DFT results

compound & case & theory & remark & log10 of the rate of crossing the barrier in s⁻¹ (from the gas at 1 Torr, per free site, 25 °C) & log10 of the rate of crossing the barrier in s⁻¹ (from the gas at 1 Torr, per free site, 250 °C) & log10 of the rate of crossing the barrier in s⁻¹ (from the gas at 1 Torr, per free site, 600 °C) & log10 of the rate constant of crossing the barrier in s⁻¹ (from the adsorbed state, 25 °C) & log10 of the rate constant of crossing the barrier in s⁻¹ (from the adsorbed state, 250 °C) & log10 of the rate constant of crossing the barrier in s⁻¹ (from the adsorbed state, 600 °C) \\
\hline
OH-covered amorphous SiO$_{2}$ (4.1 nm⁻²) & etch step (*O)3SiF + HCl(g) → (*O)2SiClF + *OH (HCl breaking the Si-O back bond), initial first coordination shell of one Si: F at 1.58 Å and O at 1.60, 1.61, 1.63 Å, in-plane cell area 1.45 nm² & transition-state theory on HSE06-D3(BJ)//r2SCAN+rVV10 & r2SCAN+rVV10 missed its lab check on barriers; one patch of a glass that a learned potential made; one site of one small amorphous model; the reference surface relaxed to a lower form; the surface is metastable, as it has a lower form & -15.7 & -8.1 & -3.9 & -10.6 & -0.9 & 4.3 \\
H-Si(111) surface with each top Si atom singly terminated & etch step (*Si)GeH2(OH) + H2O(g) → *SiH + GeH2(OH)2(g) (H2O breaking the last Ge-Si back bond), 1.15 nm² slab model & transition-state theory on r2SCAN+rVV10 & this method missed its lab check on barriers; the reference surface relaxed to a lower form & -21.7 & -11.4 & -5.8 & -17.6 & -5.2 & 1.4 \\